SnO2 (tin dioxide) in Pbca, neutral Sn(i), 48-site supercell
functional: PBEsol
theoretical largest Eg near the Fermi energy: 0.625 eV
theoretical HOMO-LUMO energy gap ΔEHL: 0.402 eV
experimental value: undoped SnO2 (tetragonal): band gap = 3.6 eV (bulk value)

BaO9Sr2Ti3 in P-3m1
functional: SevenNet-0 (machine-learned potential)
GH: 98.15 GPa
Hill-averaged Young's modulus: 245.4 GPa
highest Gamma-point phonon wavenumber of the calculated cell: 756.0 cm-1
Poisson's ratio (Voigt–Reuss–Hill average): 0.250
polycrystalline longitudinal sound velocity: 7.465 km/s
polycrystalline transverse sound velocity: 4.308 km/s

K4BrCl3 in Pm-3m
functional: PBEsol
atomic volume: 31.7 Å³/atom

LiPtSc2 in Fm-3m, Ti(Sc), substitution level 1/16
functional: r2SCAN
DOS near EF (about ±0.4 eV): 0.598 states/eV per atom

NaZnSb (sodium zinc antimonide) in P4/nmm, Ag(Zn), substitution level 1/8
functional: PBE
remark: doubtful: it includes the strain energy of another functional's geometry
substitution energy E_sub: 0.00 eV

CoFeNi(010) surface in Imm2, 3.5 Å thick film
functional: PBEsol
work function Φ: 4.79 eV

Al3AsP2 in P3m1, neutral Al(P) (site 1 of 2), pure-element reservoirs, 24-atom supercell
functional: r2SCAN
remark: doubtful
ΔEf: 4.39 eV

BiInNi2 in Pmn2_1
functional: PET-OMat-S (machine-learned potential)
atomic volume: 17.7 Å³/atom

GeNbO8ScSi in I-4m2
functional: PBEsol
polycrystalline transverse sound velocity: 4.463 km/s
Debye temperature ΘD from the average sound velocity: 672.4 K

CSSiZn(11-20) surface in R3m, 9.9 Å thick film
functional: HSE06
theoretical band gap: 1.90 eV

GeSi3Sn2 in P3m1, neutral Ge(Si) (next to 3 Si and 1 Sn), pure-element reservoirs, 24-atom supercell
functional: r2SCAN
ΔEf: -0.15 eV

WAsBr in Pm
functional: PBE+D3(BJ)
a-axis lattice constant: 6.034 Å
b-axis length: 3.258 Å
lattice constant c: 12.39 Å
ρ_calc: 9.241 g/cc
mean nearest-neighbor separation: 2.585 Å
lattice parameter β (conventional cell): 91.64 °

B1 potassium chloride(001) surface, 9.4 Å thick film
functional: AM05
remark: doubtful: it includes the strain energy of another functional's geometry
γ_surf: 0.09 J/m2
experimental value: surface energy = 0.11 J/m² ((001) face, extrapolated to 0 K, cleavage or contact angle)

C3Hf2NZr2 in R-3m
functional: PET-OMat-S (machine-learned potential)
formation energy: -1.22 eV per atom

Ti3SnS8, Sc substituting for Ti in a sheet, 1 in 9
functional: PBE
work function Φ: 6.42 eV

AlVO4 (aluminum vanadate) in I-4m2, (100) face, 7.4 Å thick film
functional: LDA
IP: 8.33 eV